Simulation summary

## gaseous CrOF4, name: tetrafluorooxochromium
r2SCAN-D4//ωB97X-D3(BJ) results
remark: not checked against measurements
electron affinity at the fixed neutral geometry: 4.36 eV
adiabatic electron affinity EA_ad: 4.80 eV
negative-ion vertical detachment energy: 5.01 eV

## SiH2OCH(CH2N(CH3)2)(CH3) adsorbed on Ni/Si-terminated NiSi(111)
optB88-vdW//rev-vdW-DF2 results
remark: the same calculation in rev-vdW-DF2 missed its lab check
E_f vs. CH4(g), NH3(g), H2O(g), SiH4(g) and H2(g): 2.07 eV

## Si(001)-(2×1) slab with the remaining surface sites passivated by hydrogen, band of the Si-Cl stretch of Cl bonded to Si (mixed with the motion of the slab's own bonds; one mode per cell) at the reacting site before the step Cl* + H* → HCl(g) (with one atom from each of two neighbouring top atoms that aren't dimerised (SiH-Cl and SiH-H); each site atom also has an outer H), A_cell = 2.4 nm²
PBEsol results
remark: not checked against measurements
infrared intensity I⊥ (per cell, field perpendicular to the surface plane): 21 km/mol

## baddeleyite-type hafnium oxide, In_Hf center, -1 charge state, 1 × 10²⁰ defects per cm³, excluding scattering by free carriers, isotropic average
PBEsol (partly with r2SCAN force constants) + T-matrix and Boltzmann transport results
remark: the same calculation in r2SCAN missed its lab check on dopants that give free carriers; the host's anharmonic force constants fit less well than usual
phonon thermal conductivity at room temperature with the defect's mass mismatch but unchanged force constants: 12.8 W/m·K

## α-cristobalite SiO2(101) surface with 4.9 single silanol groups per nm², surface O atom (bonded to Si, and to Mo of the adsorbate; 0.1 Å above the adsorbate-free surface's top heavy atom) beside the adsorbed product of the step O-H* + MoOCl4 → O-MoOCl3* + HCl, surface coverage 0.61 nm⁻²
r2SCAN on r2SCAN+rVV10 geometries results
remark: the product may have lower forms
ground-state Bader charge of O: -1.25 e
Bader charge of O with the core hole (hole charge included): -0.79 e

## the reaction CH3CH2OH* → CH3CH2O* + H* on Ru(0001) precovered with 1.3 PhEt per nm², 1.59 nm² cell, PhEt: ethylbenzene
harmonic transition-state theory on r2SCAN+rVV10//rev-vdW-DF2 results
remark: the same calculation in rev-vdW-DF2 missed its lab check on clean surfaces' barriers
log10(k1/s⁻¹), forward step, T = 200 °C: 7.6
log10(k1/s⁻¹), forward step, T = 300 °C: 8.5
log10(k1/s⁻¹), forward step, T = 400 °C: 9.2
log10 of the reverse rate constant in s⁻¹ at 300 °C, per site at unit coverages: 1.5

## hexagonal ZnO (P63mc) in which Ge substitutes for 2.08% of the Zn (dopant concentration 8.8×10²⁰ cm⁻³), periodic neutral impurities, r2SCAN lattice of the undoped host, spin-orbit coupling neglected
r2SCAN results
remark: not checked against measurements
EF − EC (undoped host with the same number of electrons in jellium): 1.481 eV

## HCHO adsorbed on Ni(111)
rev-vdW-DF2 results
adsorption-induced change in zero-point energy: 0.07 eV
net QTAIM charge on the adsorbate: -0.49 e
work function change upon adsorption at one adsorbate per 0.85 nm²: -0.29 eV
harmonic ν_max of the adsorbate: 2996 cm⁻¹

## monoclinic gallium oxide, O_i-O_i pair, charge -1, spin 1/2, about Ci symmetry, nucleus: O with 3 Ga at 1.84 to 1.96 Å, 2.52 Å from the atom with the most spin, mean of 2 alike
HSE06 results
remark: this charge is never the stable one
¹⁷O A_iso: -7.96 MHz
¹⁷O axial hyperfine parameter b with A∥ = a + 2b: -3.04 MHz
oxygen-17 quadrupole coupling constant (QCC): 5.55 MHz
nuclear quadrupole coupling asymmetry η: 0.34
atomic spin population (Voronoi partitioning): 0.014 electrons
atomic s spin population ρs (PAW sphere): 0.001 electrons

## Na + Xe system (two neutral atoms in free space), zero of energy at infinitely separated atoms, lowest electronic state obtained
scalar-relativistic ωB97M-V results
remark: not checked against measurements
interatomic potential at 1.2 Å: 51.29 eV
interatomic potential at 1.3 Å: 37.06 eV
interatomic potential at 1.4 Å: 27.24 eV
interatomic potential at 1.5 Å: 20.12 eV
interatomic potential at 1.6 Å: 14.83 eV
interatomic potential at 1.8 Å: 7.943 eV

## α-alumina, Pd_Al center, atoms exchanged with reservoirs of the pure elements
HSE06 results
remark: a hybrid suits this metal reservoir poorly; not checked against measurements
ΔHf (EF = E_VBM + Eg/2): 7.90 eV
q minimizing the formation energy E_f(q) at EF = Eg/2 above the VBM: -1 e
formation energy E_f of the defect with charge +1 for a Fermi level at the top of the valence band: 5.44 eV
formation energy E_f of the defect with charge 0 for a Fermi level at the top of the valence band: 8.35 eV
formation energy E_f of the defect with charge -1 for a Fermi level at the top of the valence band: 11.95 eV
formation energy E_f of the defect with charge -2 for a Fermi level at the top of the valence band: 17.68 eV

## amorphous indium gallium zinc oxide with an atomic ratio of In:Ga:Zn = 1:3:2, metal atom (of those within 4 Å) whose 1s level changes most at an O vacancy (charge +2)
HSE06 ΔSCF on r2SCAN geometries results
remark: not checked against measurements; a learned potential made the glass; some sites include a lasting rearrangement of the glass
1-standard-deviation spread of the Ga 2p XPS chemical shift over the 7 sites at which that atom is gallium: 0.16 eV

## the gas-phase reaction Cu(hfac)(cod) → Cu(cod) + hfac, cod: 1,5-cyclooctadiene, hfac: hexafluoroacetylacetonate
ωB97M-V//PBE0-D3(BJ) results
remark: not checked against measurements
ΔH_rxn at 298 K: 498.5 kJ/mol

## wurtzite gallium nitride, Ga_N center, spin state with total moment 1 μB for defect charge -1 and 0 μB for defect charge -2
r2SCAN results
remark: one charge would lose its carrier to a band; this method missed its lab check
E(-/2-) - E_VBM: 2.61 eV
E_CBM - E(-/2-): -0.25 eV

## gas-phase reaction Zr(OMe)4 + HF → ZrF(OMe)3 + MeOH
ωB97M-V//PBE0-D3(BJ) results
remark: not checked against measurements; the reactants first form a complex; the barrier from the reactants' complex may be much higher
enthalpy of activation at 298 K (one step, relative to separated reactants): -43.3 kJ/mol
single-step Gibbs energy of the transition state relative to separated reactants at 298 K and 1 bar: -4 kJ/mol
single-step Gibbs energy of the transition state relative to separated reactants at 500 K and 1 bar: 23 kJ/mol
single-step Gibbs energy of the transition state relative to separated reactants at 700 K and 1 bar: 50 kJ/mol

## gas-phase dissociative ionization e⁻ + TaCl(OMe) → Ta(OMe)⁺ + Cl + 2 e⁻
PBE0-D3(BJ)//ωB97X-D3(BJ) results
remark: not checked against measurements; a ground state's spin is unsure
minimum energy thermochemically required for the reaction at 0 K: 11.76 eV

## gaseous W(vinyl)Cl5⁺, doublet, rearranged, cation of: pentachloro(vinyl)tungsten
ωB97X-D3(BJ) results
shortest d(W–C): 3.507 angstrom
shortest d(W–Cl): 2.198 angstrom

## amorphous indium gallium zinc oxide with an atomic ratio of In:Ga:Zn = 1:4:1, O atom (bonded to 1 In and 3 Ga; 2.82 Å from the defect) at an O vacancy holding two H (charge 0; as two H on metals; the missing O was bonded to 1 In and 2 Ga; nearest metals Ga at 2.1 Å, Ga at 2.4 Å, In at 2.5 Å, Ga at 2.9 Å and Ga at 3.3 Å)
LAK on r2SCAN geometries results
remark: such values missed their lab check; a learned potential made the glass; the sign means little, as η is near 1
¹⁷O C_Q: 2.44 MHz

## amorphous indium gallium zinc oxide with an atomic ratio of In:Ga:Zn = 5:1:6, O atom (bonded to 4 In; 3.16 Å from the defect) at an O vacancy holding one H (charge +1; as H on metal; the missing O was bonded to 2 In and 2 Zn; nearest metals Zn at 2.2 Å, In at 2.2 Å, Zn at 2.6 Å, Zn at 2.6 Å and In at 2.7 Å)
r2SCAN results
remark: such values missed their lab check; a learned potential made the glass
¹⁷O C_Q: 3.87 MHz
asymmetry parameter of the nuclear quadrupole interaction: 0.58

## β-silicon nitride, As_N center, site N 6h, q=+2, As off-site (interstitial + vacancy type), no ph-e scattering, N_def = 1e20 cm^-3
r2SCAN + T-matrix and Boltzmann transport results
remark: this method missed its lab check on dopants that give free carriers; this method makes the pure crystal's conductivity far too high
mean phonon-defect scattering rate τ⁻¹ at 2 THz from the mass perturbation VM alone: 0.81 ns⁻¹
mean phonon-defect scattering rate τ⁻¹ at 3 THz from the mass perturbation VM alone: 11 ns⁻¹
mean phonon-defect scattering rate τ⁻¹ at 4 THz from the mass perturbation VM alone: 77 ns⁻¹
mean phonon-defect scattering rate τ⁻¹ at 6 THz from the mass perturbation VM alone: 110 ns⁻¹
mean phonon-defect scattering rate τ⁻¹ at 8 THz from the mass perturbation VM alone: 74 ns⁻¹
mean phonon-defect scattering rate τ⁻¹ at 12 THz from the mass perturbation VM alone: 58 ns⁻¹

## As2Se3 (arsenic triselenide) (No. 12), Cr_i center
r2SCAN+rVV10 with HSE06 band edges results
remark: a lower state may be missing; less sure for a partly filled d or f shell; a charge may not be stable; this method missed its lab check
E(0/-) - E_VBM: 1.00 eV
E_CBM - E(0/-): 0.06 eV

## N replacing O near the amorphous SiO2/amorphous InGaZnO4 interface (structural model 2), a-SiO2 side of interface 1, d = 1.8 Å
HSE06 results
remark: one site in one model; one charge is only metastable; includes a wider rearrangement of the stack; this method missed its lab check
(+3/+2) charge transition level above the a-InGaZnO4 VBM: -0.44 eV

## wurtzite-type AlN with boron substituted on 4.17% and lutetium on 4.17% of the cation sites, single-domain, fully relaxed Al44B2Lu2N48 supercell, one special quasi-random structure
r2SCAN+rVV10 results
remark: not checked against measurements
elastic stiffness C11: 390 GPa
elastic stiffness C12: 141 GPa
elastic stiffness C13: 115 GPa
elastic stiffness C33: 369 GPa
elastic stiffness C44: 117 GPa

## wurtzite AlN with Sc on 16.7% of the cation sites, with the dopants confined to every second basal plane, stress-free, Al40Sc8N48 cell, uniform polarization reversal through the layered hexagonal structure
PBEsol results
remark: not checked against measurements
polarisation switching barrier: 124.0 meV per formula unit
energy of the polarization-reversed state with respect to the starting state, for a fixed dopant arrangement: 0.0 meV per formula unit